Within PBEsol, AgTe2Se (I4/mmm) (remark: doubtful: the cell and its end members may not have kept one structure) is found to have a mixing energy relative to AgTe3 and AgSe3 in the Im-3m structure of -25.53 meV/atom.